When an O atom (of a hydroxyl; neighbours Zn at 1.94 Å (which has 4 O), In at 2.09 Å (5 O); H at 0.972 Å; 0.97 Å from the defect) at interstitial H (charge +1; as a hydroxyl; nearest metals In at 2.6 Å, Ga at 2.7 Å, Zn at 2.7 Å, Zn at 2.8 Å and Ga at 3.0 Å) in InGaZnO$_4$ in the amorphous phase is calculated with DFT (r2SCAN) (remark: such values missed their lab check; a learned potential made the glass), the ¹⁷O NMR quadrupolar coupling parameter C_Q is -6.31 MHz and the η (EFG) is 0.68.